Task: estimate the PBEsol+DMFT result for neutral germanium on the iron site (GeFe) in FeCo5Ge3 (space group P63/mcm, No. 193) (36-atom cell).
Answer: largest lasting moment of a d shell in the paramagnet 2.371 μB and largest instantaneous moment of a d shell 2.603 μB